Simulation summary

* Li2TlCl3 (P-4m2): HSE06 hybrid DFT cell volume per atom 23.5 A^3/atom
* Bi1 Cu1 Mn1 Se3 (P21/m): r2SCAN meta-GGA (remark: not the ground state) cell volume per atom 22.7 A^3/atom
* Y4CTe2 (C2/m): DFT (PBEsol) cell volume per atom 24.0 A^3/atom
* Pd3Sb2 (Ibam): r2SCAN+rVV10 cell volume per atom 18.9 A^3/atom